DFT results

According to r2SCAN+rVV10, C5H2AgN5 in Pna21 has a ΔH_f of 0.18 eV/atom.
According to r2SCAN+U, BaNp2F8 in C2/m has a ΔH_f of -4.17 eV/atom.
According to DFT-r2SCAN, Sr2Ag3In6 in P-62m has a ΔH_f of -0.34 eV/atom.
According to DFT-r2SCAN, MnTi4Se8 in C2/m has a ΔH_f of -1.28 eV/atom.
At the r2SCAN+rVV10 level, Sr5Se7 in P-1 shows a ΔH_f of -1.87 eV/atom.
According to r2SCAN+rVV10, Rb2Ni3Te4 in Fmmm has a ΔH_f of -0.52 eV/atom.
At the r2SCAN+U level, Ba3NiSb2O9 in P-3m1 shows a ΔH_f of -2.34 eV/atom.
According to DFT-r2SCAN, CsRb(IO3)2 in Pm has a ΔH_f of -1.01 eV/atom.